formula & system & method & remark & result \\
\hline
the aqueous cleavage of the Si-O bond of Si(OH)3-OSi(OH)3 (a cluster model of SiO2) by F⁻ & no further explicit waters, etchant at 1 mol/L, associative path & ωB97M-V/SMD//B3LYP-D4 & this method missed its lab check; with so few waters the separated reactants lie too high, so the etchant seems too reactive & ΔG(separated reactants → reactant complex) at 25 °C -64.5 kJ/mol; activation free energy from the separated reactants to the first transition state (Si–F bond formation) at 25 °C -41.6 kJ/mol; Gibbs energy of the addition intermediate at 25 °C measured from the isolated reactants -63.5 kJ/mol; ΔG$_{TS2}$ relative to the free reactants (Si-O breaking, T = 25 °C) -24.7 kJ/mol; G(product complex) − G(separated reactants) at 25 °C -36.8 kJ/mol \\
the aqueous cleavage of the Ga-O bond of Ga(OH)2(H2O)-OSi(OH)3 (a cluster model of a silicate of Ga) by HCl & 3 further explicit waters, etchant at 1 mol/L, its parts already together, a path on which the metal first binds the new group & ωB97M-V/SMD//B3LYP-D4 & this method missed its lab check; includes the metal's uptake of water; the metal may hold too few waters; forms with a further bridge, which can be much lower, were left out & ΔG(separated reactants → reactant complex) at 25 °C -29.5 kJ/mol; activation free energy from the separated reactants to the first transition state (Ga–Cl bond formation) at 25 °C -25.7 kJ/mol; ΔG(INT1) at 25 °C relative to separated reactants (scissile bond intact, incoming non-water ligand coordinated to the metal) -50.5 kJ/mol; G$_{rel}$ of intermediate 2 after coordination of a new non-water ligand to the metal and before bond cleavage (25 °C, reference: separated reactants) -25.7 kJ/mol; Gibbs energy ΔG of the Ga–O bond-breaking transition state TS3 at 25 °C referenced to infinitely separated reactants -20.3 kJ/mol; G(product complex) − G(separated reactants) at 25 °C -39.8 kJ/mol \\
aqueous cleavage of the Si-O bond of Si(C3H7)(OH)2-OSiH3 (a cluster model of a low-k film or a silane's monolayer) by F⁻ & 3 further explicit waters, etchant at 1 mol/L, associative path & ωB97M-V/SMD//B3LYP-D4 & this method missed its lab check & ΔG(separated reactants → reactant complex) at 25 °C 23.3 kJ/mol; activation free energy from the separated reactants to the first transition state (Si–F bond formation) at 25 °C 59.4 kJ/mol; Gibbs energy of the addition intermediate at 25 °C measured from the isolated reactants 44.3 kJ/mol; ΔG$_{TS2}$ relative to the free reactants (Si-O breaking, T = 25 °C) 65.8 kJ/mol; G(product complex) − G(separated reactants) at 25 °C 36.9 kJ/mol \\
NH$_{3}$-aided aqueous reaction of water with the Ta$_{2}$O$_{5}$ model cluster TaO(OH)$_{2}$-OTaO(OH)$_{2}$ that breaks the Ta–O bond & 3 further explicit waters, etchant at 1 mol/L, hydrolysis & ωB97M-V/C-PCM//B3LYP-D4 & this method missed its lab check; includes the metal's uptake of water; the metal may hold too few waters; forms with a further bridge, which can be much lower, were left out & ΔG(separated reactants → reactant complex) at 25 °C -131.9 kJ/mol; G(product complex) − G(separated reactants) at 25 °C -29.7 kJ/mol \\
aqueous cleavage of the Si-Si bond of SiH(OH)-SiH2 in the ring SiH(OH)(SiH2)3 (a cluster model of amorphous silicon) by water & 3 further explicit waters, in pure water, direct path with no adduct & r2SCAN-D4/SMD//B3LYP-D4 & this method missed its lab check & ΔG(separated reactants → reactant complex) at 25 °C 12.4 kJ/mol; Gibbs free energy of TS1 (Si–O formation, Si–Si cleavage and H transfer) relative to the separated reactants at 25 °C 61.7 kJ/mol; ΔG of the intermediate vs. separated reactants (bond broken, new group bound to the center, 25 °C) 15.1 kJ/mol; free energy at 25 °C of the second activated complex (2 hydrogen transfers) relative to the sum of the individual reactant free energies 14.4 kJ/mol; G(product complex) − G(separated reactants) at 25 °C -123.0 kJ/mol \\
the aqueous cleavage of the Si-O bond of Si(OH)3-OAl(OH)3⁻ (a cluster model of a silicate of Al) by HF with H3O⁺ & 3 further explicit waters, etchant at 1 mol/L, its parts already together, associative path & LC-ωPBE-D3(BJ)/SMD//B3LYP-D4 & this method missed its lab check; includes the metal's uptake of water; the metal may hold too few waters; forms with a further bridge, which can be much lower, were left out & ΔG(separated reactants → reactant complex) at 25 °C -41.7 kJ/mol; activation free energy from the separated reactants to the first transition state (Si–F bond formation) at 25 °C 14.6 kJ/mol; ΔG of the first intermediate (adduct) vs. separated reactants at 25 °C 1.8 kJ/mol; Gibbs free energy change from the separated reactants to the second intermediate, an adduct, at 25 °C -15.0 kJ/mol; G(TS3, H transfer) − G(isolated reactants) at 25 °C 2.0 kJ/mol; relative Gibbs energy of intermediate 3 (adduct, 25 °C, separated reactants = 0) -2.0 kJ/mol \\
cleavage of the W–O bond by aqueous OH⁻ in the WO$_{2}$(OH)-OWO$_{2}$OH cluster model of WO$_{3}$ & 4 further explicit waters, etchant at 1 mol/L, hydrolysis & PBE0-D3(BJ)/SMD//B3LYP-D4 & this method missed its lab check; includes the metal's uptake of water; the metal may hold too few waters; forms with a further bridge, which can be much lower, were left out & ΔG(separated reactants → reactant complex) at 25 °C -120.9 kJ/mol; ΔG$_{TS}$ relative to the free reactants for W–O bond scission at 25 °C -87.1 kJ/mol; G(product complex) − G(separated reactants) at 25 °C -102.3 kJ/mol \\
the aqueous oxidation of the Si-H bond of Si(OSiH3)3-H (a cluster model of silicon's native oxide) by H2O2 & 3 further explicit waters, etchant at 1 mol/L, multistep oxidation & ωB97M-V/SMD//B3LYP-D4 & this method missed its lab check & ΔG(separated reactants → reactant complex) at 25 °C 34.4 kJ/mol; Gibbs energy of the addition intermediate at 25 °C measured from the isolated reactants 86.5 kJ/mol; G(TS2) − G(separated reactants) for H–O bond making, Si–H and O–O bond breaking and H transfer at 25 °C 128.8 kJ/mol; G(product complex) − G(separated reactants) at 25 °C -424.0 kJ/mol \\
the aqueous cleavage of the Si-N bond of Si(OH)3-N(CH3)2 (a cluster model of SiCN) by water (helped by H3PO4) & 3 further explicit waters, etchant at 1 mol/L, associative path & LC-ωPBE-D3(BJ)/SMD//B3LYP-D4 & this method missed its lab check & ΔG(separated reactants → reactant complex) at 25 °C -24.0 kJ/mol; activation free energy from the separated reactants to the first transition state (Si–O bond formation) at 25 °C -6.0 kJ/mol; ΔG of the first intermediate (adduct) vs. separated reactants at 25 °C -13.1 kJ/mol; Gibbs free energy change from the separated reactants to the second intermediate, an adduct, at 25 °C -17.7 kJ/mol; Gibbs free energy of TS3 (Si-N bond cleavage and H transfer) relative to the separated reactants at 25 °C -0.5 kJ/mol; G(product complex) − G(separated reactants) at 25 °C -100.8 kJ/mol \\
the aqueous cleavage of the Si-N bond of Si(NH2)2(OH)-NHSiH3 (a cluster model of silicon nitride) by HF with HCl & 3 further explicit waters, etchant at 1 mol/L, its parts already together, associative path & r2SCAN-D4/SMD//B3LYP-D4 & this method missed its lab check & ΔG(separated reactants → reactant complex) at 25 °C -28.6 kJ/mol; activation free energy from the separated reactants to the first transition state (Si–F bond formation) at 25 °C -14.7 kJ/mol; ΔG of the first intermediate (adduct) vs. separated reactants at 25 °C -104.7 kJ/mol; Gibbs free energy change from the separated reactants to the second intermediate, an adduct, at 25 °C -92.5 kJ/mol; relative Gibbs energy of intermediate 3 (adduct, 25 °C, separated reactants = 0) -78.4 kJ/mol; Gibbs energy ΔG of the 2-fold H-transfer transition state TS4 referenced to the separate reactants at 25 °C -74.5 kJ/mol \\
the aqueous cleavage of the Zr-O bond of Zr(OH)3-OSi(OH)3 (a cluster model of a silicate of Zr) by F⁻ & 3 further explicit waters, etchant at 1 mol/L, a path on which the metal first binds the new group & PBE0-D3(BJ)/SMD//B3LYP-D4 & this method missed its lab check; includes the metal's uptake of water; the metal may hold too few waters; forms with a further bridge, which can be much lower, were left out & ΔG(separated reactants → reactant complex) at 25 °C -29.4 kJ/mol; activation free energy from the separated reactants to the first transition state (Zr–F bond formation) at 25 °C 3.3 kJ/mol; ΔG(INT1) at 25 °C relative to separated reactants (scissile bond intact, incoming non-water ligand coordinated to the metal) -50.1 kJ/mol; free energy at 25 °C of the second activated complex (2 hydrogen transfers) relative to the sum of the individual reactant free energies -16.9 kJ/mol; G$_{rel}$ of intermediate 2 after coordination of a new non-water ligand to the metal and before bond cleavage (25 °C, reference: separated reactants) -23.6 kJ/mol; Gibbs energy ΔG of the Zr–O bond-breaking transition state TS3 at 25 °C referenced to infinitely separated reactants -7.6 kJ/mol \\
the aqueous cleavage of the Si-Si bond of Si(SiH3)F2-SiH3 (a cluster model of silicon) by H2F3⁻ & 3 further explicit waters, etchant at 1 mol/L, associative path & ωB97M-V/SMD//B3LYP-D4 & this method missed its lab check & ΔG(separated reactants → reactant complex) at 25 °C 13.3 kJ/mol; ΔG of the first intermediate (adduct) vs. separated reactants at 25 °C -4.9 kJ/mol; free energy of intermediate 2, with the bond cleaved and a new group on the centre, relative to the isolated reactants at 25 °C 52.5 kJ/mol; Gibbs free energy at 25 °C of the 3rd activated complex (Si-F bond making plus 3 hydrogen transfers) minus that of the isolated reactants 55.4 kJ/mol; G(product complex) − G(separated reactants) at 25 °C -136.8 kJ/mol \\
hydrolysis of the Si-Si bond in SiH$_{2}$(OH)-Si(OH)$_{3}$ (a cluster model of silicon) in aqueous solution & 3 further explicit waters, in pure water, associative path & ωB97M-V/C-PCM//B3LYP-D4 & this method missed its lab check & ΔG(separated reactants → reactant complex) at 25 °C 2.4 kJ/mol; relative Gibbs energy of TS1 (Si-O bond forming and H transfer, 25 °C, separated reactants taken as zero) 98.3 kJ/mol; ΔG of the first intermediate (adduct) vs. separated reactants at 25 °C 97.3 kJ/mol; G(TS2) − G(separated reactants) for the Si–Si bond-breaking step at 25 °C 115.9 kJ/mol; free energy of intermediate 2, with the bond cleaved and a new group on the centre, relative to the isolated reactants at 25 °C 67.8 kJ/mol; Gibbs energy ΔG of transition state 3 (involving 3 hydrogen transfers) at 25 °C referenced to the reactants at infinite separation 85.1 kJ/mol \\
reaction SiH(SiH$_{3}$)$_{2}$-SiH$_{3}$ + F⁻ (Si-Si cleavage, aqueous, Si cluster model) & 3 further explicit waters, etchant at 1 mol/L, direct path with no adduct & LC-ωPBE-D3(BJ)/SMD//B3LYP-D4 & this method missed its lab check & ΔG(separated reactants → reactant complex) at 25 °C 34.4 kJ/mol; Gibbs energy of the first transition state relative to the separated reactants (Si-F forms, Si-O forms and Si-Si breaks, 25 °C) 138.3 kJ/mol; ΔG of the intermediate vs. separated reactants (bond broken, new group bound to the center, 25 °C) 130.8 kJ/mol; TS2 free energy referenced to the free reactants (H-transfer step, T = 25 °C) 131.5 kJ/mol; G(product complex) − G(separated reactants) at 25 °C 2.5 kJ/mol \\
H$_{2}$SO$_{4}$-aided aqueous reaction of water with the SiO$_{2}$ model cluster Si(OH)$_{2}$F-OSi(OH)$_{3}$ that breaks the Si–O bond & 3 further explicit waters, etchant at 1 mol/L, its parts already together, associative path & LC-ωPBE-D3(BJ)/SMD//B3LYP-D4 & this method missed its lab check & ΔG(separated reactants → reactant complex) at 25 °C 5.8 kJ/mol; activation free energy from the separated reactants to the first transition state (Si–O bond formation) at 25 °C 56.2 kJ/mol; ΔG of the first intermediate (adduct) vs. separated reactants at 25 °C 40.9 kJ/mol; TS2 free energy referenced to the free reactants (H-transfer step, T = 25 °C) 59.5 kJ/mol; Gibbs free energy change from the separated reactants to the second intermediate, an adduct, at 25 °C 50.7 kJ/mol; G(TS3, H transfer) − G(isolated reactants) at 25 °C 53.9 kJ/mol \\
HF-mediated Si–N bond breaking with H$_{3}$O⁺ participation in the Si(NHSiH$_{3}$)$_{2}$(OH)-NHSiH$_{3}$ cluster model of SiN_x in aqueous media & 3 further explicit waters, etchant at 1 mol/L, its parts already together, associative path & r2SCAN-D4/SMD//B3LYP-D4 & this method missed its lab check & ΔG(separated reactants → reactant complex) at 25 °C 10.3 kJ/mol; Gibbs activation energy ΔG‡ of TS1 measured from the separate reactants (2 H transfers with formation of the Si-F bond, 25 °C) 30.6 kJ/mol; ΔG of the first intermediate (adduct) vs. separated reactants at 25 °C -16.2 kJ/mol; TS2 free energy referenced to the free reactants (H-transfer step, T = 25 °C) -19.0 kJ/mol; Gibbs free energy change from the separated reactants to the second intermediate, an adduct, at 25 °C -26.6 kJ/mol; Gibbs energy ΔG of the Si–N bond-breaking transition state TS3 at 25 °C referenced to infinitely separated reactants -6.0 kJ/mol \\
aqueous-phase Si–O bond scission by HF in the Si model cluster SiH$_{2}$(SiH$_{3}$)-OH & 3 further explicit waters, etchant at 1 mol/L, associative path & PBE0-D3(BJ)/SMD//B3LYP-D4 & this method missed its lab check & ΔG(separated reactants → reactant complex) at 25 °C 15.3 kJ/mol; ΔG of the first intermediate (adduct) vs. separated reactants at 25 °C 53.8 kJ/mol; Gibbs free energy change from the separated reactants to the second intermediate, an adduct, at 25 °C 13.0 kJ/mol; G(product complex) − G(separated reactants) at 25 °C 13.2 kJ/mol \\
neutral hydrolysis of the B–O bond of the borosilicate glass model cluster B(OH)$_{2}$–OSi(OH)$_{3}$ in water & 3 further explicit waters, in pure water, associative path & LC-ωPBE-D3(BJ)/SMD//B3LYP-D4 & this method missed its lab check & ΔG(separated reactants → reactant complex) at 25 °C 9.9 kJ/mol; activation free energy from the separated reactants to the first transition state (B–O bond formation) at 25 °C 43.6 kJ/mol; ΔG of the first intermediate (adduct) vs. separated reactants at 25 °C 30.2 kJ/mol; TS2 free energy referenced to the free reactants (H-transfer step, T = 25 °C) 40.7 kJ/mol; Gibbs free energy change from the separated reactants to the second intermediate, an adduct, at 25 °C 39.4 kJ/mol; Gibbs free energy of TS3 (B-O bond cleavage and H transfer) relative to the separated reactants at 25 °C 50.3 kJ/mol \\
aqueous oxidation of the Si-Si bond of Si(OH)-Si at a corner of a ten-atom cage cut from silicon and capped with H, as on a (111) face (a cluster model of silicon) by peracetic acid & 3 further explicit waters, etchant at 1 mol/L, multistep oxidation & r2SCAN-D4/SMD//B3LYP-D4 & this method missed its lab check & ΔG(separated reactants → reactant complex) at 25 °C 15.2 kJ/mol; Gibbs activation energy ΔG‡ of TS1 measured from the separate reactants (2 H transfers with formation of the Si-O bond, 25 °C) 64.6 kJ/mol; Gibbs energy of the addition intermediate at 25 °C measured from the isolated reactants 65.6 kJ/mol; G(TS2) − G(separated reactants) at 25 °C (TS2: Si–O formation, Si–Si and O–O cleavage) 51.6 kJ/mol; G(product complex) − G(separated reactants) at 25 °C -470.1 kJ/mol \\
aqueous Si–Si bond cleavage in SiH$_{2}$(SiH$_{3}$)-SiH$_{3}$ (a cluster model of silicon) by H2O with the assistance of H$_{3}$PO$_{4}$ & 3 further explicit waters, etchant at 1 mol/L, direct path with no adduct & ωB97M-V/C-PCM//B3LYP-D4 & this method missed its lab check & ΔG(separated reactants → reactant complex) at 25 °C 34.3 kJ/mol; transition-state free energy relative to infinitely separated reactants at 25 °C (Si–O bond forms as Si–Si bond breaks, with 3 H transfers) 151.4 kJ/mol; G(product complex) − G(separated reactants) at 25 °C -25.9 kJ/mol \\
aqueous-phase scission of the indium–nitrogen bond in InCl$_{2}$(H$_{2}$O)-NH$_{2}$ (a molecular model for InN) by H$_{3}$PO$_{4}$ & 3 further explicit waters, etchant at 1 mol/L, a path on which the metal first binds the new group & PBE0-D3(BJ)/SMD//B3LYP-D4 & this method missed its lab check; includes the metal's uptake of water; the metal may hold too few waters & ΔG(separated reactants → reactant complex) at 25 °C -28.7 kJ/mol; activation free energy from the separated reactants to the first transition state (In–O bond formation) at 25 °C -6.0 kJ/mol; relative free energy of the pre-cleavage intermediate carrying a new non-aqua ligand on the metal (25 °C, sum of isolated reactants set to zero) -45.2 kJ/mol; ΔG$_{TS2}$ relative to the free reactants (In-N breaking, T = 25 °C) 17.7 kJ/mol; G(product complex) − G(separated reactants) at 25 °C -39.3 kJ/mol \\
aqueous reaction of HCl with Ti(OH)$_{3}$-NH$_{2}$ (a model cluster for the oxidised surface of titanium nitride) that breaks the Ti–N bond & 3 further explicit waters, etchant at 1 mol/L, its parts already together, a path on which the metal first binds the new group & LC-ωPBE-D3(BJ)/SMD//B3LYP-D4 & this method missed its lab check; includes the metal's uptake of water; the metal may hold too few waters & ΔG(separated reactants → reactant complex) at 25 °C -52.1 kJ/mol; activation free energy from the separated reactants to the first transition state (Ti–Cl bond formation) at 25 °C 69.2 kJ/mol; ΔG(INT1) at 25 °C relative to separated reactants (scissile bond intact, incoming non-water ligand coordinated to the metal) 48.7 kJ/mol; free energy at 25 °C of the second activated complex (2 hydrogen transfers) relative to the sum of the individual reactant free energies 57.3 kJ/mol; G$_{rel}$ of intermediate 2 after coordination of a new non-water ligand to the metal and before bond cleavage (25 °C, reference: separated reactants) -44.3 kJ/mol; Gibbs energy ΔG of the Ti–N bond-breaking transition state TS3 at 25 °C referenced to infinitely separated reactants -6.0 kJ/mol \\
aqueous Ga(OH)$_{2}$(H$_{2}$O)-OGa(OH)$_{2}$(H$_{2}$O) + Cl⁻ reaction (Ga–O cleavage, Ga$_{2}$O$_{3}$ cluster model) & 3 further explicit waters, etchant at 1 mol/L, a path on which the metal first binds the new group & PBE0-D3(BJ)/SMD//B3LYP-D4 & this method missed its lab check; includes the metal's uptake of water; the metal may hold too few waters; forms with a further bridge, which can be much lower, were left out & ΔG(separated reactants → reactant complex) at 25 °C -13.8 kJ/mol; relative Gibbs energy of TS1 (Ga-Cl bond forming and H transfer, 25 °C, separated reactants taken as zero) -0.4 kJ/mol; relative free energy of the pre-cleavage intermediate carrying a new non-aqua ligand on the metal (25 °C, sum of isolated reactants set to zero) -16.9 kJ/mol; ΔG$_{TS2}$ relative to the free reactants (Ga-O breaking, T = 25 °C) 11.3 kJ/mol; G(product complex) − G(separated reactants) at 25 °C -3.8 kJ/mol \\
aqueous cleavage of the Si-O bond of Si(OSi(OH)3)2F-OSi(OH)3 (a cluster model of SiO2) by F⁻ & 3 further explicit waters, etchant at 1 mol/L, associative path & LC-ωPBE-D3(BJ)/SMD//B3LYP-D4 & this method missed its lab check & ΔG(separated reactants → reactant complex) at 25 °C -12.0 kJ/mol; Gibbs energy of the addition intermediate at 25 °C measured from the isolated reactants 21.2 kJ/mol; ΔG$_{TS2}$ relative to the free reactants (Si-O breaking, T = 25 °C) 62.8 kJ/mol; G(product complex) − G(separated reactants) at 25 °C 29.9 kJ/mol \\